DFT results

BaMgPtO3 in C2/m | HSE06 | mean distance from the Mg site to its 7 nearest neighbours 2.404 Å